When Si substituting for In (Si_{In}) in NaCl-type indium arsenide (6.25% Si) is calculated with HSE06 hybrid DFT (remark: doubtful: the k-mesh, or the interpolation on it, may be too coarse), the electronic density of states near the Fermi level (within about 0.4 eV) is 0.445 states/eV per atom. When FH7Lu8O8 (R3m, No. 160) is calculated with r2SCAN+rVV10, the electron effective mass is 0.85 m_e. When MoNb4Ta3 (Im-3m, No. 229) is calculated with PET-OMat-S (machine-learned potential), the compression modulus is 185 GPa. We ran r2SCAN+rVV10 on a neutral Te monovacancy (v_{Te}) (site 3 of 4) in Mo3Se4Te4V (P3m1, No. 156) (36-atom cell) and found that its mean outward relaxation of the nearest neighbours around the defect is -0.008 angstrom and its largest displacement of a host atom is 0.090 angstrom. We ran DFT (PBEsol) on Al2O6W (P-31m, No. 162) and found that its directionally averaged hole effective mass (harmonic mean) is 0.804 m_e, its polycrystalline shear modulus in the Voigt-Reuss-Hill approximation is 172.4 GPa, its Hill-averaged Young's modulus is 422.8 GPa, its elastic modulus C11 is 460.3 GPa and its elastic modulus C12 is 144.4 GPa. We ran r2SCAN meta-GGA on P substituting for S (P_{S}) (next to 3 Cd and 3 Pb) in CdPb3S2Se2 (R3m, No. 160) (1 in 8) and found that its calculated maximum bandgap in the neighbourhood of the Fermi energy is 0.824 eV and its calculated E_gap (HOMO-LUMO) is 0.000 eV. Experiment gives Cs2O (R-3m) a band gap of 2.0 eV. When anti-CdCl2-type cesium oxide is calculated with TPSS, the calculated VBM–CBM gap is 1.22 eV. Measurements on ZnSiO3 (ilmenite, R-3) find a density of 5.253 g/cm³ (X-ray density, powder X-ray diffraction). We ran HSE06 hybrid DFT on zinc metasilicate (Pnma, No. 62) and found that its unit-cell parameter a is 4.907 angstrom, its unit-cell edge length b is 6.978 angstrom, its unit cell dimension c is 4.807 angstrom, its volumetric mass density is 5.708 g/cm³, its mean nearest-neighbor separation is 1.829 angstrom and its minimum nearest-neighbour distance is 1.778 angstrom. We ran DFT-LDA on La3S8Y5 (R-3m, No. 166) and found that its electronic density of states near the Fermi level (within about 0.4 eV) is 0.455 states/eV per atom. We ran PBEsol+D3 on Au4Ag3In2 (C2/m) and found that its calculated VBM–CBM gap is 0.00 eV. When AlMn3Nb2 (P6_3/mmc, No. 194) is calculated with PET-OMat-S (machine-learned potential), the average volume per atom is 13.8 Å³/atom. We ran HSE12s on the (001) surface plane of GeO4Ra2 (I4/mmm, No. 139) (13.3 Å film) and found that its calculated minimum direct band gap is 3.220 eV.